First-principles data

## beta-silicon nitride, N-on-Si antisite defect (N_Si), charge -2, spin 1/2, about C1 symmetry, nucleus: Si with 4 N at 1.71 to 1.74 Å, 2.52 Å from the atom with the most spin
PBEsol on HSE06 geometries results
atomic spin population (Voronoi partitioning): 0.021 electrons

## Ru(0001), with a quarter layer of O in hcp hollows (2×2), surface Ru atom (bonded to 9 Ru, and to Cl of the adsorbate; 1.2 Å below the adsorbate-free surface's top heavy atom; one of 2 alike) beside intact adsorbed TaCl5, coverage 0.99 per nm²
PBEsol ΔSCF on r2SCAN+rVV10 geometries results
remark: its lab check passed, but had no case like this
binding energy of the Ru 3d5/2 photoemission line (zero at the Fermi level, calibrated using one measured line): 279.70 eV
Ru 3d5/2 core-level shift with respect to the substrate line: -0.30 eV